DFT results

Compound; Case; Functional; Remark; Result
H_O (one H on an O site) in amorphous In-Sn-Zn oxide with In:Sn:Zn = 3:1:2; averaged over sites; r²SCAN + transition-state theory; "a learned potential made the glass; not checked against measurements; in r2SCAN it would probably ionise first at some sites"; log₁₀ Γ (Γ in s⁻¹), minimum-barrier hop from metal-bonded H to hydroxyl, charge +1, T = 100 °C -0.8
entrance-channel complex of the gas-phase Ti(NH2)2F2 + NH3 → Ti(NH2)3F + HF protolysis; spin multiplicity 1; PBE0-D3(BJ)//ωB97X-D3(BJ); not checked against measurements; ΔH_298 with respect to the isolated reactants -48.0 kJ/mol